Relaxed structures from a DFT study of Ti(NMe2)4 adsorbed on bare rutile SnO2(110)

They can include metastable forms and reference structures, such as a clean host or a free molecule. Learned potentials proposed many of the starting structures, and made any amorphous part.

A slab (C8H24N4O96Sn48Ti), relaxed in r2SCAN+rVV10 with the first 72 atoms held:
181
Lattice="11.7086 0 0 4.0184 10.9974 0 0 0 37" pbc="T T F"
O 7.163 0.916 5
O 9.784 2.749 5
O 12.405 4.582 5
O 3.318 6.415 5
O 5.939 8.248 5
O 8.56 10.081 5
Sn 5.852 0 6.164
Sn 8.473 1.833 6.164
Sn 11.095 3.666 6.164
Sn 13.716 5.498 6.164
Sn 4.628 7.331 6.164
Sn 7.25 9.164 6.164
O 9.682 0.104 6.285
O 4.644 1.728 6.286
O 12.303 1.937 6.285
O 7.265 3.561 6.286
O 3.216 3.77 6.285
O 9.886 5.394 6.286
O 5.837 5.603 6.285
O 12.507 7.226 6.286
O 8.458 7.436 6.285
O 3.42 9.059 6.286
O 11.079 9.269 6.285
O 6.041 10.892 6.286
Sn 11.706 0 6.57
Sn 2.619 1.833 6.57
Sn 5.24 3.666 6.57
Sn 7.861 5.498 6.57
Sn 10.482 7.331 6.57
Sn 13.104 9.164 6.57
O 7.163 0.916 7.616
O 9.784 2.749 7.616
O 12.405 4.582 7.616
O 3.318 6.415 7.616
O 5.939 8.248 7.616
O 8.56 10.08 7.616
O 11.706 0 8.556
O 2.619 1.833 8.556
O 5.24 3.666 8.556
O 7.861 5.499 8.556
O 10.482 7.332 8.556
O 13.103 9.165 8.556
Sn 7.163 0.916 9.634
Sn 9.784 2.749 9.634
Sn 12.405 4.582 9.634
Sn 3.317 6.415 9.634
Sn 5.939 8.248 9.634
Sn 8.56 10.081 9.634
O 9.226 0.756 9.745
O 5.099 1.077 9.744
O 11.848 2.589 9.745
O 7.72 2.91 9.744
O 2.76 4.421 9.745
O 10.341 4.743 9.744
O 5.381 6.254 9.745
O 12.962 6.576 9.744
O 8.002 8.087 9.745
O 3.875 8.409 9.744
O 10.623 9.92 9.745
O 6.496 10.242 9.744
Sn 1.308 0.916 9.898
Sn 3.929 2.749 9.898
Sn 6.551 4.582 9.898
Sn 9.172 6.415 9.898
Sn 11.793 8.248 9.898
Sn 14.414 10.081 9.898
O 11.706 0 11.166
O 2.619 1.833 11.166
O 5.24 3.666 11.166
O 7.861 5.498 11.166
O 10.482 7.331 11.166
O 13.104 9.164 11.166
O 7.194 0.929 11.73
O 12.381 4.557 11.73
O 3.316 6.422 11.716
O 5.937 8.253 11.722
O 8.554 10.085 11.717
O 9.788 2.744 11.755
Sn 5.86 0.004 12.959
Sn 13.708 5.493 12.957
Sn 4.627 7.331 12.981
Sn 7.251 9.166 12.984
O 4.687 1.674 13.132
Sn 8.496 1.848 13.057
Sn 11.073 3.649 13.059
O 3.179 3.829 13.141
O 5.793 5.662 13.142
O 12.543 7.168 13.133
O 8.417 7.497 13.143
O 11.036 9.322 13.141
O 9.652 0.152 13.187
Sn 2.627 1.835 13.229
O 12.269 1.98 13.189
O 7.304 3.514 13.171
Sn 5.242 3.667 13.239
O 9.917 5.341 13.171
Sn 7.858 5.503 13.247
Sn 10.481 7.33 13.24
O 3.462 9.006 13.159
Sn 13.099 9.158 13.229
O 6.076 10.835 13.162
Sn 4.017 10.995 13.248
O 7.139 0.9 14.316
O 12.428 4.601 14.314
O 3.312 6.426 14.327
O 5.935 8.252 14.333
O 8.554 10.089 14.33
O 9.795 2.731 14.452
O 2.673 1.816 15.248
O 13.101 9.113 15.249
O 5.228 3.681 15.265
O 7.818 5.56 15.272
O 10.471 7.35 15.266
O 4.041 10.954 15.312
Sn 7.142 0.918 16.283
Sn 12.413 4.601 16.282
Sn 3.317 6.431 16.305
Sn 5.949 8.234 16.306
Sn 8.547 10.088 16.31
O 9.147 0.742 16.542
O 11.888 2.654 16.514
O 7.731 2.84 16.524
O 10.406 4.711 16.525
Sn 1.34 0.956 16.632
O 5.123 1.023 16.629
Sn 9.81 2.715 16.565
O 2.732 4.492 16.608
O 5.335 6.313 16.634
O 13.008 6.534 16.627
O 7.961 8.15 16.639
O 10.571 9.973 16.612
Sn 14.365 10.065 16.638
Sn 3.947 2.774 16.702
Sn 6.562 4.569 16.691
Sn 9.179 6.401 16.693
Sn 11.764 8.238 16.702
O 3.923 8.384 16.667
O 6.501 10.19 16.654
O 11.592 0.155 17.91
O 2.617 1.856 17.862
O 5.258 3.667 17.896
O 7.904 5.436 17.885
O 10.475 7.315 17.897
O 13.091 9.162 17.863
N 9.977 2.524 18.803
H 8.062 1.634 18.88
H 11.675 3.778 18.859
H 8.045 3.4 19.108
H 10.134 4.65 19.082
C 8.589 2.478 19.33
C 10.678 3.73 19.308
H 5.764 10.015 19.349
H 3.071 0.183 19.499
H 4.131 8.874 19.524
Ti 11.1 0.831 19.737
H 14.269 8.108 19.772
C 6.196 10.778 19.996
H 2.662 2.364 20.201
C 3.25 8.862 20.162
H 12.378 9.371 20.23
N 14.315 10.156 20.185
N 1.234 0.841 20.253
H 8.576 2.314 20.405
H 10.832 3.674 20.384
H 8.491 0.058 20.778
C 12.999 10.082 20.784
C 1.887 1.973 20.872
H 6.508 10.295 20.934
H 1.171 2.762 21.097
H 3.559 8.563 21.176
N 10.647 1.526 21.653
H 9.54 3.347 21.701
H 2.367 1.675 21.816
H 13.071 9.752 21.831
C 9.922 2.564 22.349
H 4.022 10.796 22.252
C 11.179 0.644 22.678
H 9.064 2.147 22.903
H 10.564 3.045 23.104
H 10.378 0.263 23.329
H 11.875 1.193 23.332

A slab (C8H24N4O96Sn48Ti), relaxed in r2SCAN+rVV10 with the first 72 atoms held:
181
Lattice="11.7086 0 0 4.0184 10.9974 0 0 0 37" pbc="T T F"
O 7.163 0.916 5
O 9.784 2.749 5
O 12.405 4.582 5
O 3.318 6.415 5
O 5.939 8.248 5
O 8.56 10.081 5
Sn 5.852 0 6.164
Sn 8.473 1.833 6.164
Sn 11.095 3.666 6.164
Sn 13.716 5.498 6.164
Sn 4.628 7.331 6.164
Sn 7.25 9.164 6.164
O 9.682 0.104 6.285
O 4.644 1.728 6.286
O 12.303 1.937 6.285
O 7.265 3.561 6.286
O 3.216 3.77 6.285
O 9.886 5.394 6.286
O 5.837 5.603 6.285
O 12.507 7.226 6.286
O 8.458 7.436 6.285
O 3.42 9.059 6.286
O 11.079 9.269 6.285
O 6.041 10.892 6.286
Sn 11.706 0 6.57
Sn 2.619 1.833 6.57
Sn 5.24 3.666 6.57
Sn 7.861 5.498 6.57
Sn 10.482 7.331 6.57
Sn 13.104 9.164 6.57
O 7.163 0.916 7.616
O 9.784 2.749 7.616
O 12.405 4.582 7.616
O 3.318 6.415 7.616
O 5.939 8.248 7.616
O 8.56 10.08 7.616
O 11.706 0 8.556
O 2.619 1.833 8.556
O 5.24 3.666 8.556
O 7.861 5.499 8.556
O 10.482 7.332 8.556
O 13.103 9.165 8.556
Sn 7.163 0.916 9.634
Sn 9.784 2.749 9.634
Sn 12.405 4.582 9.634
Sn 3.317 6.415 9.634
Sn 5.939 8.248 9.634
Sn 8.56 10.081 9.634
O 9.226 0.756 9.745
O 5.099 1.077 9.744
O 11.848 2.589 9.745
O 7.72 2.91 9.744
O 2.76 4.421 9.745
O 10.341 4.743 9.744
O 5.381 6.254 9.745
O 12.962 6.576 9.744
O 8.002 8.087 9.745
O 3.875 8.409 9.744
O 10.623 9.92 9.745
O 6.496 10.242 9.744
Sn 1.308 0.916 9.898
Sn 3.929 2.749 9.898
Sn 6.551 4.582 9.898
Sn 9.172 6.415 9.898
Sn 11.793 8.248 9.898
Sn 14.414 10.081 9.898
O 11.706 0 11.166
O 2.619 1.833 11.166
O 5.24 3.666 11.166
O 7.861 5.498 11.166
O 10.482 7.331 11.166
O 13.104 9.164 11.166
O 7.197 0.938 11.716
O 3.286 6.391 11.717
O 5.94 8.247 11.704
O 8.56 10.079 11.703
O 9.813 2.767 11.773
O 12.377 4.562 11.774
Sn 5.867 0.007 12.94
Sn 4.614 7.321 12.943
Sn 8.511 1.861 13.045
Sn 13.679 5.472 13.043
Sn 7.25 9.163 12.972
O 9.649 0.16 13.15
O 4.686 1.671 13.124
O 7.304 3.512 13.148
Sn 11.095 3.663 13.141
O 3.175 3.82 13.149
O 5.797 5.659 13.129
O 12.542 7.173 13.149
O 8.418 7.495 13.134
O 3.458 9.002 13.122
O 11.041 9.322 13.13
O 6.083 10.832 13.13
Sn 2.622 1.831 13.234
O 12.273 1.982 13.175
Sn 5.24 3.665 13.232
O 9.917 5.345 13.17
Sn 7.861 5.498 13.235
Sn 10.484 7.328 13.235
Sn 13.105 9.165 13.231
Sn 15.725 10.996 13.235
O 7.154 0.903 14.29
O 3.327 6.424 14.295
O 5.928 8.24 14.295
O 8.571 10.086 14.294
O 9.785 2.752 14.485
O 12.399 4.59 14.484
O 2.645 1.81 15.247
O 5.238 3.666 15.246
O 13.11 9.165 15.246
O 4.024 10.966 15.25
O 7.849 5.519 15.252
O 10.481 7.331 15.252
Sn 7.16 0.914 16.253
Sn 3.324 6.413 16.26
Sn 5.934 8.249 16.269
Sn 8.566 10.077 16.268
O 7.703 2.854 16.474
O 2.784 4.478 16.522
O 6.545 10.179 16.548
O 9.157 0.754 16.554
Sn 1.319 0.903 16.634
O 5.143 1.014 16.584
Sn 9.761 2.732 16.597
Sn 12.43 4.585 16.585
O 5.345 6.312 16.578
Sn 9.158 6.423 16.648
O 13.033 6.572 16.556
O 7.956 8.145 16.56
O 3.916 8.345 16.579
O 10.588 9.976 16.555
O 11.821 2.611 16.688
Sn 3.947 2.743 16.668
Sn 6.539 4.583 16.666
Sn 11.802 8.265 16.654
Sn 14.416 10.064 16.677
O 10.368 4.71 16.812
O 2.667 1.75 17.838
O 10.401 7.451 17.828
O 4.099 10.904 17.839
O 5.245 3.661 17.872
O 7.821 5.559 17.854
O 13.104 9.156 17.876
H 7.405 2.299 18.814
N 9.516 2.601 18.93
N 12.573 4.706 18.865
H 2.977 4.875 19.015
H 8.915 0.563 19.062
H 10.653 0.795 19.133
H 2.376 3.216 19.085
H 7.888 3.979 19.109
H 11.493 6.537 19.055
H 13.226 6.725 19.121
C 8.126 2.942 19.326
C 9.704 1.22 19.441
C 2.169 4.238 19.388
C 12.404 6.066 19.422
H 0.765 1.738 19.608
Ti 10.851 3.971 19.792
H 9.855 7.003 19.836
H 8.001 2.739 20.391
H 9.627 1.23 20.533
H 2.166 4.317 20.479
H 12.418 6.019 20.52
H 8.335 6.644 20.637
C 0.772 1.845 20.695
C 9.422 6.531 20.714
N 9.747 5.117 20.802
H 1.819 1.937 21
H 0.361 0.92 21.117
N 11.712 3 21.139
H 9.759 7.059 21.618
H 7.904 4.609 21.689
C 8.979 4.507 21.878
H 9.209 3.448 21.996
C 11.848 3.226 22.56
H 12.91 3.299 22.829
H 9.201 5.009 22.829
H 11.356 4.149 22.858
H 11.423 2.394 23.139

A slab (C8H24N4O96Sn48Ti), relaxed in r2SCAN+rVV10 with the first 72 atoms held:
181
Lattice="11.7086 0 0 4.0184 10.9974 0 0 0 37" pbc="T T F"
O 7.163 0.916 5
O 9.784 2.749 5
O 12.405 4.582 5
O 3.318 6.415 5
O 5.939 8.248 5
O 8.56 10.081 5
Sn 5.852 0 6.164
Sn 8.473 1.833 6.164
Sn 11.095 3.666 6.164
Sn 13.716 5.498 6.164
Sn 4.628 7.331 6.164
Sn 7.25 9.164 6.164
O 9.682 0.104 6.285
O 4.644 1.728 6.286
O 12.303 1.937 6.285
O 7.265 3.561 6.286
O 3.216 3.77 6.285
O 9.886 5.394 6.286
O 5.837 5.603 6.285
O 12.507 7.226 6.286
O 8.458 7.436 6.285
O 3.42 9.059 6.286
O 11.079 9.269 6.285
O 6.041 10.892 6.286
Sn 11.706 0 6.57
Sn 2.619 1.833 6.57
Sn 5.24 3.666 6.57
Sn 7.861 5.498 6.57
Sn 10.482 7.331 6.57
Sn 13.104 9.164 6.57
O 7.163 0.916 7.616
O 9.784 2.749 7.616
O 12.405 4.582 7.616
O 3.318 6.415 7.616
O 5.939 8.248 7.616
O 8.56 10.08 7.616
O 11.706 0 8.556
O 2.619 1.833 8.556
O 5.24 3.666 8.556
O 7.861 5.499 8.556
O 10.482 7.332 8.556
O 13.103 9.165 8.556
Sn 7.163 0.916 9.634
Sn 9.784 2.749 9.634
Sn 12.405 4.582 9.634
Sn 3.317 6.415 9.634
Sn 5.939 8.248 9.634
Sn 8.56 10.081 9.634
O 9.226 0.756 9.745
O 5.099 1.077 9.744
O 11.848 2.589 9.745
O 7.72 2.91 9.744
O 2.76 4.421 9.745
O 10.341 4.743 9.744
O 5.381 6.254 9.745
O 12.962 6.576 9.744
O 8.002 8.087 9.745
O 3.875 8.409 9.744
O 10.623 9.92 9.745
O 6.496 10.242 9.744
Sn 1.308 0.916 9.898
Sn 3.929 2.749 9.898
Sn 6.551 4.582 9.898
Sn 9.172 6.415 9.898
Sn 11.793 8.248 9.898
Sn 14.414 10.081 9.898
O 11.706 0 11.166
O 2.619 1.833 11.166
O 5.24 3.666 11.166
O 7.861 5.498 11.166
O 10.482 7.331 11.166
O 13.104 9.164 11.166
O 7.163 0.916 11.714
O 9.802 2.745 11.726
O 12.401 4.563 11.725
O 3.317 6.415 11.712
O 5.943 8.267 11.725
O 8.542 10.084 11.726
Sn 8.475 1.838 12.983
Sn 11.093 3.666 13.026
Sn 13.71 5.499 12.98
Sn 4.634 7.33 12.979
Sn 7.251 9.164 13.026
Sn 9.869 10.991 12.983
O 9.642 0.158 13.138
O 4.684 1.674 13.137
O 7.301 3.506 13.136
O 3.179 3.826 13.137
O 9.923 5.339 13.148
O 5.797 5.655 13.135
O 12.546 7.174 13.135
O 8.42 7.49 13.148
O 3.456 9.003 13.137
O 11.043 9.323 13.136
Sn 2.631 1.841 13.225
O 12.271 1.983 13.189
O 6.073 10.846 13.189
Sn 15.713 10.988 13.225
Sn 5.243 3.667 13.254
Sn 7.86 5.498 13.253
Sn 10.483 7.331 13.253
Sn 13.101 9.162 13.254
O 7.163 0.916 14.31
O 9.761 2.745 14.344
O 12.415 4.602 14.34
O 3.317 6.415 14.306
O 5.929 8.227 14.339
O 8.583 10.084 14.344
O 2.674 1.871 15.261
O 5.237 3.659 15.279
O 7.848 5.49 15.271
O 10.496 7.338 15.271
O 13.107 9.168 15.279
O 15.671 10.957 15.262
Sn 7.163 0.915 16.288
Sn 9.774 2.751 16.347
Sn 12.405 4.593 16.34
Sn 3.318 6.414 16.283
Sn 5.939 8.234 16.339
Sn 8.57 10.077 16.347
O 11.829 2.615 16.42
O 6.515 10.213 16.42
Sn 1.309 0.915 16.48
O 9.191 0.78 16.598
O 5.136 1.05 16.598
O 7.725 2.836 16.592
O 2.748 4.464 16.586
O 10.372 4.695 16.566
O 5.314 6.281 16.586
O 13.03 6.547 16.587
O 7.973 8.132 16.565
O 3.888 8.364 16.586
O 10.619 9.992 16.592
Sn 3.926 2.748 16.729
Sn 6.538 4.572 16.716
Sn 9.172 6.414 16.704
Sn 11.806 8.255 16.716
Sn 14.418 10.079 16.728
O 0.115 0.092 17.912
O 2.503 1.738 17.912
O 5.22 3.651 17.921
O 7.853 5.493 17.888
O 10.491 7.335 17.888
O 13.124 9.176 17.921
H 10.019 2.647 18.397
H 12.386 4.331 18.357
H 5.964 8.488 18.356
H 8.324 10.18 18.397
C 10.405 2.707 19.496
C 12.387 3.938 19.454
C 5.956 8.884 19.452
C 7.938 10.117 19.495
Ti 1.307 0.912 19.619
N 11.796 2.682 19.564
N 6.546 10.14 19.562
H 4.2 2.03 19.665
H 1.738 3.93 19.699
H 4.895 8.892 19.692
H 14.139 10.796 19.663
H 9.94 3.634 19.847
H 8.403 9.189 19.845
H 9.936 1.831 19.938
H 8.405 10.992 19.941
H 11.847 4.751 19.954
H 6.495 8.072 19.956
C 3.802 2.341 20.627
H 3.83 3.441 20.639
H 14.507 9.381 20.633
C 14.537 10.481 20.624
N 2.461 1.844 20.844
N 4.171 10.975 20.842
H 4.484 1.999 21.42
H 13.856 10.823 21.418
C 1.924 2.383 22.078
H 1.937 3.483 22.059
H 4.692 9.33 22.051
C 4.708 10.431 22.074
H 0.895 2.063 22.234
H 5.737 10.747 22.23
H 2.527 2.07 22.943
H 4.106 10.741 22.94

A slab (C8H24N4O96Sn48Ti), relaxed in r2SCAN+rVV10 with the first 72 atoms held:
181
Lattice="11.7086 0 0 4.0184 10.9974 0 0 0 37" pbc="T T F"
O 7.163 0.916 5
O 9.784 2.749 5
O 12.405 4.582 5
O 3.318 6.415 5
O 5.939 8.248 5
O 8.56 10.081 5
Sn 5.852 0 6.164
Sn 8.473 1.833 6.164
Sn 11.095 3.666 6.164
Sn 13.716 5.498 6.164
Sn 4.628 7.331 6.164
Sn 7.25 9.164 6.164
O 9.682 0.104 6.285
O 4.644 1.728 6.286
O 12.303 1.937 6.285
O 7.265 3.561 6.286
O 3.216 3.77 6.285
O 9.886 5.394 6.286
O 5.837 5.603 6.285
O 12.507 7.226 6.286
O 8.458 7.436 6.285
O 3.42 9.059 6.286
O 11.079 9.269 6.285
O 6.041 10.892 6.286
Sn 11.706 0 6.57
Sn 2.619 1.833 6.57
Sn 5.24 3.666 6.57
Sn 7.861 5.498 6.57
Sn 10.482 7.331 6.57
Sn 13.104 9.164 6.57
O 7.163 0.916 7.616
O 9.784 2.749 7.616
O 12.405 4.582 7.616
O 3.318 6.415 7.616
O 5.939 8.248 7.616
O 8.56 10.08 7.616
O 11.706 0 8.556
O 2.619 1.833 8.556
O 5.24 3.666 8.556
O 7.861 5.499 8.556
O 10.482 7.332 8.556
O 13.103 9.165 8.556
Sn 7.163 0.916 9.634
Sn 9.784 2.749 9.634
Sn 12.405 4.582 9.634
Sn 3.317 6.415 9.634
Sn 5.939 8.248 9.634
Sn 8.56 10.081 9.634
O 9.226 0.756 9.745
O 5.099 1.077 9.744
O 11.848 2.589 9.745
O 7.72 2.91 9.744
O 2.76 4.421 9.745
O 10.341 4.743 9.744
O 5.381 6.254 9.745
O 12.962 6.576 9.744
O 8.002 8.087 9.745
O 3.875 8.409 9.744
O 10.623 9.92 9.745
O 6.496 10.242 9.744
Sn 1.308 0.916 9.898
Sn 3.929 2.749 9.898
Sn 6.551 4.582 9.898
Sn 9.172 6.415 9.898
Sn 11.793 8.248 9.898
Sn 14.414 10.081 9.898
O 11.706 0 11.166
O 2.619 1.833 11.166
O 5.24 3.666 11.166
O 7.861 5.498 11.166
O 10.482 7.331 11.166
O 13.104 9.164 11.166
O 7.19 0.951 11.727
O 12.369 4.569 11.727
O 3.33 6.414 11.717
O 5.939 8.237 11.726
O 8.558 10.071 11.71
O 9.776 2.759 11.757
Sn 5.862 0.006 12.946
Sn 13.706 5.495 12.956
Sn 4.625 7.332 13.01
Sn 7.245 9.167 12.988
O 4.679 1.668 13.116
Sn 8.5 1.851 13.073
Sn 11.069 3.648 13.072
O 3.171 3.823 13.116
O 12.546 7.176 13.13
O 3.458 9.002 13.144
O 11.043 9.329 13.116
O 6.082 10.838 13.135
O 9.647 0.154 13.156
Sn 2.617 1.833 13.245
O 12.268 1.987 13.158
O 7.297 3.521 13.189
Sn 5.228 3.659 13.212
O 9.915 5.35 13.177
Sn 7.865 5.503 13.235
O 5.803 5.658 13.17
Sn 10.488 7.341 13.23
O 8.416 7.491 13.154
Sn 13.104 9.165 13.247
Sn 11.706 0 13.252
O 7.135 0.895 14.312
O 12.425 4.604 14.309
O 3.304 6.403 14.327
O 5.947 8.26 14.342
O 8.577 10.082 14.311
O 9.782 2.745 14.464
O 5.172 3.642 15.22
O 10.484 7.4 15.248
O 2.652 1.816 15.266
O 7.858 5.539 15.292
O 13.092 9.151 15.267
O 4.04 10.969 15.268
Sn 7.155 0.909 16.283
Sn 12.398 4.594 16.282
Sn 3.32 6.403 16.32
Sn 5.925 8.281 16.334
Sn 8.568 10.086 16.288
O 11.88 2.674 16.52
O 7.678 2.857 16.496
Sn 6.502 4.548 16.519
O 10.377 4.758 16.462
O 5.375 6.305 16.505
O 9.14 0.762 16.55
O 5.139 1.03 16.625
Sn 9.779 2.752 16.626
O 2.715 4.468 16.593
Sn 9.212 6.442 16.617
O 12.992 6.52 16.603
O 7.977 8.134 16.631
O 3.892 8.345 16.572
O 10.574 9.968 16.632
O 6.565 10.214 16.581
Sn 1.311 0.94 16.693
Sn 3.91 2.747 16.716
Sn 11.809 8.254 16.718
Sn 14.406 10.085 16.693
O 5.238 3.756 17.833
O 2.631 1.823 17.908
O 7.799 5.477 17.908
O 10.477 7.305 17.874
O 13.119 9.153 17.901
O 4.037 10.983 17.865
H 5.785 8.248 18.486
H 3.833 6.323 18.615
N 9.717 2.93 18.711
H 10.748 4.775 18.883
H 8.903 1 19.062
H 6.978 2.263 19.163
H 11.766 3.334 19.23
C 10.753 3.768 19.306
C 9.627 1.696 19.489
H 8.72 7.759 19.531
H 10.581 1.161 19.559
C 4.25 6.103 19.641
C 5.738 7.949 19.592
Ti 7.183 5.338 19.703
H 4.171 5.025 19.758
N 5.6 6.555 19.76
H 5.395 2.163 19.954
H 6.663 8.344 20.008
H 4.882 8.531 19.951
C 6.456 2.4 20.108
H 3.572 6.631 20.322
H 10.54 3.875 20.377
H 9.291 1.95 20.503
C 9.039 7.415 20.517
H 10.131 7.352 20.472
N 6.617 3.764 20.554
H 6.874 1.701 20.844
N 8.455 6.128 20.846
H 8.76 8.171 21.266
H 4.907 3.758 21.791
C 5.974 4.016 21.831
H 6.054 5.071 22.11
C 8.939 5.635 22.117
H 10.036 5.585 22.113
H 8.556 4.637 22.319
H 6.436 3.421 22.63
H 8.647 6.302 22.941

A slab (C8H24N4O96Sn48Ti), relaxed in r2SCAN+rVV10 with the first 72 atoms held:
181
Lattice="11.7086 0 0 4.0184 10.9974 0 0 0 37" pbc="T T F"
O 7.163 0.916 5
O 9.784 2.749 5
O 12.405 4.582 5
O 3.318 6.415 5
O 5.939 8.248 5
O 8.56 10.081 5
Sn 5.852 0 6.164
Sn 8.473 1.833 6.164
Sn 11.095 3.666 6.164
Sn 13.716 5.498 6.164
Sn 4.628 7.331 6.164
Sn 7.25 9.164 6.164
O 9.682 0.104 6.285
O 4.644 1.728 6.286
O 12.303 1.937 6.285
O 7.265 3.561 6.286
O 3.216 3.77 6.285
O 9.886 5.394 6.286
O 5.837 5.603 6.285
O 12.507 7.226 6.286
O 8.458 7.436 6.285
O 3.42 9.059 6.286
O 11.079 9.269 6.285
O 6.041 10.892 6.286
Sn 11.706 0 6.57
Sn 2.619 1.833 6.57
Sn 5.24 3.666 6.57
Sn 7.861 5.498 6.57
Sn 10.482 7.331 6.57
Sn 13.104 9.164 6.57
O 7.163 0.916 7.616
O 9.784 2.749 7.616
O 12.405 4.582 7.616
O 3.318 6.415 7.616
O 5.939 8.248 7.616
O 8.56 10.08 7.616
O 11.706 0 8.556
O 2.619 1.833 8.556
O 5.24 3.666 8.556
O 7.861 5.499 8.556
O 10.482 7.332 8.556
O 13.103 9.165 8.556
Sn 7.163 0.916 9.634
Sn 9.784 2.749 9.634
Sn 12.405 4.582 9.634
Sn 3.317 6.415 9.634
Sn 5.939 8.248 9.634
Sn 8.56 10.081 9.634
O 9.226 0.756 9.745
O 5.099 1.077 9.744
O 11.848 2.589 9.745
O 7.72 2.91 9.744
O 2.76 4.421 9.745
O 10.341 4.743 9.744
O 5.381 6.254 9.745
O 12.962 6.576 9.744
O 8.002 8.087 9.745
O 3.875 8.409 9.744
O 10.623 9.92 9.745
O 6.496 10.242 9.744
Sn 1.308 0.916 9.898
Sn 3.929 2.749 9.898
Sn 6.551 4.582 9.898
Sn 9.172 6.415 9.898
Sn 11.793 8.248 9.898
Sn 14.414 10.081 9.898
O 11.706 0 11.166
O 2.619 1.833 11.166
O 5.24 3.666 11.166
O 7.861 5.498 11.166
O 10.482 7.331 11.166
O 13.104 9.164 11.166
O 7.169 0.907 11.728
O 9.799 2.72 11.729
O 12.419 4.553 11.718
O 3.348 6.421 11.732
O 8.535 10.074 11.739
O 5.937 8.258 11.757
Sn 8.473 1.825 12.999
Sn 11.095 3.659 12.985
Sn 2.016 5.498 12.96
Sn 4.65 7.343 13.046
Sn 7.238 9.149 13.05
Sn 9.87 10.989 12.979
O 7.314 3.501 13.136
O 9.93 5.33 13.142
O 12.545 7.162 13.131
O 9.646 0.15 13.202
O 4.684 1.673 13.17
Sn 2.632 1.828 13.238
O 12.275 1.984 13.23
Sn 5.257 3.665 13.22
O 3.184 3.817 13.202
Sn 7.872 5.491 13.248
O 5.809 5.659 13.189
Sn 10.486 7.32 13.246
O 8.423 7.484 13.197
O 3.456 9.011 13.194
Sn 13.096 9.149 13.225
O 11.035 9.315 13.168
O 6.072 10.844 13.221
Sn 15.722 10.99 13.238
O 9.787 2.744 14.349
O 12.402 4.59 14.321
O 3.287 6.426 14.324
O 8.558 10.115 14.342
O 7.159 0.912 14.358
O 5.922 8.284 14.454
O 5.327 3.624 15.247
O 2.673 1.806 15.338
O 7.921 5.43 15.284
O 10.526 7.273 15.286
O 13.064 9.111 15.257
O 15.701 10.976 15.335
Sn 7.175 0.899 16.347
Sn 9.781 2.748 16.331
Sn 12.398 4.59 16.294
Sn 3.323 6.394 16.291
Sn 8.577 10.075 16.31
O 2.738 4.428 16.538
O 5.335 6.256 16.501
O 8.007 8.143 16.523
Sn 5.959 8.22 16.524
Sn 1.306 0.911 16.612
O 11.84 2.595 16.621
Sn 4.027 2.789 16.611
O 10.591 9.959 16.635
Sn 14.342 10.01 16.607
O 9.24 0.787 16.678
O 5.12 1.022 16.709
O 7.763 2.834 16.692
Sn 6.58 4.582 16.703
O 10.394 4.664 16.689
Sn 9.181 6.405 16.705
O 13.023 6.502 16.703
Sn 11.767 8.209 16.737
O 3.873 8.343 16.673
O 6.568 10.262 16.736
O 5.213 3.714 17.898
O 7.828 5.552 17.909
O 10.458 7.32 17.935
O 13.085 9.174 17.893
O 2.587 1.937 17.99
O 4.147 10.814 17.98
H 2.03 3.827 18.677
N 5.874 8.233 18.802
H 4.123 7.031 18.958
H 7.819 9.053 19.046
C 2.157 2.807 19.058
H 5.648 6.141 19.145
H 7.727 7.286 19.161
H 11.511 4.15 19.332
C 5.137 7.082 19.365
C 7.222 8.22 19.411
Ti 4.601 9.721 19.439
H 3.167 0.184 19.568
N 0.909 2.387 19.606
H 2.996 2.835 19.766
H 13.069 10.516 19.874
H 13.077 8.079 20.043
H 10.553 0.421 20.118
C 11.792 3.46 20.135
H 1.014 1.623 20.262
N 14.731 9.317 20.341
H 10.869 3.04 20.537
H 5.069 7.178 20.459
H 7.137 8.304 20.499
C 13.983 10.565 20.474
C 2.929 0.093 20.629
H 2.807 7.256 20.691
C 13.932 8.175 20.722
N 5.613 10.548 20.835
H 12.271 4.052 20.929
H 3.013 1.093 21.073
H 7.709 10.462 21.108
H 13.733 10.748 21.528
H 13.558 8.302 21.747
C 5.252 10.622 22.239
H 4.269 10.191 22.408
H 1.232 0.667 22.594
H 5.982 10.079 22.855
